| Compound | System | Method | Remark | Initial-state oxygen 1s core-electron binding energy minus its mean value in the film without defects [eV] | ΔE_B(O 1s, initial state) with respect to the same site in the defect-free cell [eV] |
|---|---|---|---|---|---|
| amorphous In-Ga-Zn-O (In:Ga:Zn = 4:2:3) | O atom (bonded to 2 In and 2 Zn; 3.61 Å from the defect) at interstitial H (charge -1; as H on metal; nearest metals Zn at 1.6 Å, In at 2.1 Å, In at 2.9 Å, In at 3.0 Å and In at 3.1 Å) | r2SCAN | not checked against measurements; a learned potential made the glass; usually not the lowest form at this charge; without the cell's charged background, about 0.2 eV higher per unit of positive charge; with the core hole its sign may differ | -0.07 | 0.04 |
| amorphous In-Ga-Zn oxide (In:Ga:Zn = 2:1:2) | O atom (bonded to 1 In, 2 Ga and 1 Zn; 2.98 Å from the defect) at an O vacancy (charge +2; the missing O was bonded to 1 In, 1 Ga and 1 Zn; nearest metals Zn at 2.3 Å, Ga at 2.7 Å, In at 3.0 Å, In at 3.1 Å and Ga at 3.4 Å) | r2SCAN | not checked against measurements; a learned potential made the glass; without the cell's charged background, about 0.2 eV higher per unit of positive charge; with the core hole its sign may differ | 0.93 | 0.22 |